[r2SCAN ΔSCF] InGaZnO4 (#10), F dopant on an O site, Ga and Zn ordered in rows, charge +1, on the O site with 1 Zn at 1.98 Å and 3 In at 2.15 to 2.17 Å, atom: Zn with 4 O at 1.94 to 2.15 Å and 1 F at 2.15 Å, 2.2 Å from the defect (remark: such values missed their lab check, which had only other elements): Zn 2p core-level shift relative to the perfect crystal = 0.57 eV, initial-state Zn 2p binding-energy shift with respect to the pristine crystal = 0.50 eV, final-state contribution to the Zn 2p core-level shift relative to the perfect crystal = 0.07 eV
[transition-state theory on optB88-vdW//r2SCAN+rVV10] dried a-SiO2 substrate with strained Si exposed at the surface and free OH at 1.4 groups/nm², MoCl5 adsorbed on a full inhibitor layer of aniline (bound by aniline → C6H6N* + H*; 1.4 per nm²), lateral cell area: 1.45 nm² (remark: not checked against measurements; one patch of a glass that a learned potential made; the slab has a lower form; with estimated vibrations): Arrhenius parameter E_a of molecular desorption at 400 °C = 1.14 eV, lg(k_des/s⁻¹), molecular desorption, T = 250 °C = 6.8, lg(k_des/s⁻¹), molecular desorption, T = 400 °C = 9.3, lg(k_des/s⁻¹), molecular desorption, T = 550 °C = 10.8